Simulation summary

Formula & Space group & Functional & Result \\
\hline
La4NbZrO10 & #38 & r²SCAN & ρ_calc 5.366 g/cc; average distance from each atom to its closest neighbor 2.146 Å; a 11.09 Å; cell parameter along the b axis 4.169 Å; c lattice constant 12.05 Å; avg. NN distance at the Nb site (6 neighbors) 2.087 Å \\
ZnPb4S5 & #166 & r²SCAN & ρ_calc 7.192 g/cc; average distance from each atom to its closest neighbor 2.872 Å; a 4.079 Å; c lattice constant 50.68 Å; avg. NN distance at the Zn site (6 neighbors) 2.681 Å \\